Ir(111) (clean surface), surface Ir atom (bonded to 9 Ir, and to C of the adsorbate; 0.1 Å above the adsorbate-free surface's top heavy atom) beside intact adsorbed HCHO, surface concentration Γ = 0.98 nm⁻² by r2SCAN on r2SCAN+rVV10 geometries (remark: at best metastable, as a reacted form is lower) => Bader charge of Ir (ground state) 0.05 e, Bader charge of Ir (with the core hole, counting its charge) -0.13 e